Simulation summary

Crystal  Symmetry  System  Functional  Result
In2BiSbTe6  No. 160  ε_biax = +2% in the (001) plane  SevenNet-0+D3(BJ) (machine-learned potential)  total energy per atom referenced to zero strain 3.824 meV per atom; direction-averaged in-plane stress σ_ip (positive for tension) 0.957 GPa
TaScO4  No. 65  ε_biax = -2% in the (100) plane  GGA-PBEsol  maximum first-shell bond length around tantalum 1.989 Å; strain component in the direction normal to (100) 0.739 %